Simulation summary

According to HSE06, S on Si's site next to interstitial Ni in diamond cubic Si (Fd-3m) (charge +1, spin 1/2, about C1 symmetry, nucleus: Ni with 1 S at 2.22 Å and 5 Si at 2.28 to 2.57 Å, part of the defect and with the most spin) (remark: transition-metal guests' couplings missed their lab check; much of the isotropic part may be the PAW potential's error; the orbital term is left out, and may be large) has a nickel-61 hyperfine coupling tensor eigenvalue closest to zero of -67.3 MHz, a ⁶¹Ni principal hyperfine coupling constant of intermediate magnitude of -127 MHz, a largest-magnitude principal value of the ⁶¹Ni hyperfine tensor of -136 MHz and a core-polarisation contribution to a$_{iso}$(⁶¹Ni) of 20.1 MHz.